Formula & Symmetry & System & Theory & Remark & Calculated E$_{gap}$ [eV] \\
\hline
Ca5MgS6 & C2/m & - & r2SCAN+D3(BJ) & - & 2.95 \\
In2Ga4Te5Se & Cm & sheet, 2 layers & HISS & - & 2.16 \\
SrZn$_2$InGa & Imm2 & (100) face, thickness t = 8.7 Å & hybrid DFT (HSE06) & - & 0.00 \\
HfTi$_2$C$_2$N & P3m1 & (11$\bar{2}$0) face, thickness t = 7.8 Å & hybrid DFT (HSE06) & - & 0.00 \\
cadmium germanium nitride & - & slab cut parallel to the (010) plane, approximately 14 Å thick, indexed in the ordered unit cell, with Zn on the outermost Cd sites & HISS & - & 2.94 \\
BaPb$_7$Si$_4$O$_{16}$ & Pm & - & hybrid DFT (HSE06) & - & 4.23 \\
HfTiSi$_2$O$_8$ & Immm & (001) face, thickness t = 9.6 Å & hybrid DFT (HSE06) & - & 2.48 \\
2H-copper aluminum oxide & - & (10$\bar{1}$0) face, thickness t = 9.9 Å & hybrid DFT (HSE06) & - & 2.86 \\
PtPdTc2O8 & P-1, #2 & - & revTPSS & - & 0.00 \\
Ra$_2$Sn & Fm$\bar{3}$m & (111) face, thickness t = 19.6 Å & HSEsol & - & 0.17 \\
L12 Pt$_3$Sn & Pm$\bar{3}$m & - & DFT (PBEsol) & - & 0.00 \\
Ti$_2$CrIr & Fm$\bar{3}$m & - & PBEsol+DMFT & - & 0.00 \\
La$_3$GeN & P4/mbm & (100) face, thickness t = 10.5 Å & hybrid DFT (HSE06) & - & 0.00 \\
Cd$_2$SnGeAs$_4$ & I$\bar{4}$2m & (100) face, thickness t = 11.8 Å & hybrid DFT (HSE06) & - & 0.83 \\
Ti$_6$Bi$_2$P & P$\bar{6}$2m & (10$\bar{1}$0) face, thickness t = 18.8 Å & hybrid DFT (HSE06) & - & 0.00 \\
CaMgBi & I4/mmm & - & hybrid DFT (HSE06) & - & 0.00 \\
ThOsSi$_3$ & I4mm & - & r2SCAN+rVV10 & - & 0.00 \\
Ti$_3$RhCo$_2$Ir$_6$ & P2/m & - & HSE12s & - & 0.00 \\
Bi2Sb2Te3 & R-3m & (11-20) surface, 6.6 Å film & DFT (r2SCAN) & - & 0.00 \\
HfTiZr$_8$In$_2$ & C2/m & - & DFT (PBEsol) & - & 0.00 \\
HgZn$_2$S$_3$ & R3m & - & HSEsol & - & 1.63 \\
Ba$_3$FeSb$_2$O$_6$ & P$\bar{3}$m1 & (10$\bar{1}$0) face, thickness t = 10.0 Å & hybrid DFT (HSE06) & not the ground state & 0.00 \\
FeAlGe & P4/nmm & - & HISS & - & 0.00 \\
La$_3$Pt$_3$Ge & P$\bar{1}$ & (010) face, thickness t = 10.9 Å & r2SCAN+SOC & - & 0.00 \\
Sn2S3Se & C2/m & - & DFT (r2SCAN) & - & 1.35 \\
LaLu$_2$AlO$_6$ & Pmn2$_1$ & - & HISS & - & 6.11 \\
LiVSi$_2$O$_6$ pyroxene & - & (001) face, thickness t = 7.4 Å & hybrid DFT (HSE06) & doubtful & 0.51 \\
Sc3SiN & P4/mbm & (100) surface, 12.1 Å film & hybrid DFT (HSE06) & - & 0.00 \\
YScAg$_4$ & Cmmm & (100) face, thickness t = 5.1 Å & r2SCAN+rVV10 & - & 0.00 \\
InGaTe2 & I4/mcm & (101) surface, 10.4 Å film & DFT (r2SCAN) & - & 0.00 \\
BaSeS & Cmcm & 2D sheet, number of layers: 2 & r2SCAN+D3(BJ) & - & 1.48 \\
B3N2As & I-4m2 & - & hybrid DFT (HSE06) & - & 1.74 \\